[r²SCAN+rVV10] MgRu3B4 (No. 176): volume per atom = 10.1 Å^3/atom
[HSE] Zn3AsP (No. 137): enthalpy of formation = -0.26 eV atom⁻¹
[r²SCAN+U] spinel MnFe2O4 (No. 227), temperature: 300, grain: 50 (remark: without scattering by spins): largest principal value of the r2SCAN+U BTE lattice thermal conductivity tensor at room temperature = 17.48 W/(m K), directionally averaged isotopically pure lattice thermal conductivity κ_lat at room temperature from the Boltzmann transport equation with r²SCAN+U = 17.54 W/(m K), a-axis lattice thermal conductivity κ_lat at room temperature (r2SCAN+U, phonon BTE) = 17.48 W/(m K), b-axis κL at room temperature from the phonon BTE with r2SCAN+U = 17.48 W/(m K), c-axis lattice thermal conductivity at room temperature from the Boltzmann transport equation with r2SCAN+U = 17.48 W/(m K)
[r²SCAN] Pb7Mn2Si6O21 (P-1): magnetic moment = 0.00 μB per atom
[r²SCAN+rVV10] SnSb2Te4 (No. 160): phonon MFP at 50% of cumulative κL at room temperature from the Boltzmann transport equation with r2SCAN = 9.9 nm, Γ_4ph/Γ_total of heat-carrying phonons at room temperature (r2SCAN, BTE) = 9.3 %
[r²SCAN+U] CuBe4CoO6 (No. 166): formation energy ΔEcp relative to the most competing phases = 15 meV/atom
[r²SCAN] Mg3TiO3N (No. 123): mass density = 4.03 g/cm3, formation energy ΔEcp relative to the most competing phases = 106 meV/atom, cohesive energy of the solid = 5.50 eV atom⁻¹, Fermi-level density of states = 0.15 per eV per atom
[GGA-PBEsol] (221)-oriented Li7MgCu4Ge4 surface (No. 215): surface energy per unit area = 1.10 J/m2